DFT results

pristine RuAl(110), surface Ru atom (bonded to 6 Al and 4 Ru, and to C of the adsorbate; 0.1 Å above the adsorbate-free surface's top heavy atom; one of 2 alike) beside intact adsorbed CF2, coverage 1.00 × 10¹⁴ cm⁻²
functional: r2SCAN ΔSCF on r2SCAN+rVV10 geometries
remark: its lab check passed, but had no case like this; its calibration, in a metal, may not carry over; at best metastable, as a reacted form is lower
binding energy Eb of the ruthenium 3d5/2 level with respect to the Fermi energy after calibration to one experimental line: 278.94 eV

Ru(0001), with a quarter layer of O in hcp hollows (2×2), surface Ru atom (bonded to H, O and 9 Ru; 1.1 Å below the adsorbate-free surface's top heavy atom; one of 3 alike) beside reacted SiH(NMe2)3 (split into C6H18N3Si (on O) and H (on Ru)), coverage 0.99 per nm²
functional: r2SCAN ΔSCF on r2SCAN+rVV10 geometries
remark: its lab check passed, but had no case like this; other products may be lower
binding energy Eb of the ruthenium 3d5/2 level with respect to the Fermi energy after calibration to one experimental line: 280.05 eV
Ru 3d5/2 chemical shift referenced to the substrate's own Ru 3d5/2 line: 0.05 eV
initial-state contribution to the Ru 3d5/2 core-level shift relative to the substrate peak: 0.14 eV
Ru 3d5/2 core-level shift from the substrate line (final-state part only): -0.09 eV